Computed values

According to rev-vdW-DF2//r2SCAN+rVV10, ZnEt2 adsorbed on Ge(100)-(2×1), with one H on each dimer atom (coverage 0.78 per nm², reacted: split into ZnC2H5 (on Ge) and C2H5 (on Ge), 1 Zn-C bond opened) (remark: not checked against measurements; other products may be lower) has an adsorption energy of the reacted state relative to the gas-phase molecule (negative if exothermic) of -0.70 eV.
According to r2SCAN+rVV10, C2H6 on the clean bixbyite Y2O3(111) surface (intact molecule, surface coverage 0.52 nm^-2) has a binding energy to the surface (negative if bound) of -0.50 eV.